DFT results

gaseous Cu(SiCl3)(dmap) (dmap: 1-dimethylamino-2-propoxide) was studied in ωB97M-V//ωB97X-D3(BJ), where its multiplicity of the most stable spin state equals 2.
Within optB86b-vdW on r2SCAN geometries, vacancy-mediated migration of Na in iridium monosilicide [Pnma] (at a Si lattice site with a paired Si vacancy, cell axes ordered b < a < c) (remark: not checked against measurements; an upper bound; activation energies built on it missed their lab check) is found to have a diffusion barrier along [010] of 1.97 eV, an upper-bound migration barrier for diffusion in the (001) plane of 2.34 eV, an upper bound on the migration barrier for three-dimensional diffusion of 2.56 eV and a highest saddle-point energy for solute jumps, relative to the most stable solute–vacancy pair of 0.78 eV.
Ar in an interstitial position (Ar$_{\mathrm{i}}$) in ruthenia [P4$_2$/mnm] (minimum-energy Ar site, neighbors: 7 O and 1 Ru, with Ru dislodged from host lattice sites) was studied in r2SCAN meta-GGA (remark: run without spin, though r2SCAN would give the crystal moments), where its Ar Bader charge equals 0.11 e and its volume of the Ar atom's Bader basin equals 14.7 Å3.
Within r2SCAN+rVV10, substitutional Br on the Te site (Br$_{\mathrm{Te}}$) in 2H-molybdenum(IV) telluride [P6$_3$/mmc] is found to have a net atomic charge of Br from Bader analysis, defect charge state +1 of -0.48 e and a net atomic charge of Br from Bader analysis, defect charge state 0 of -0.52 e.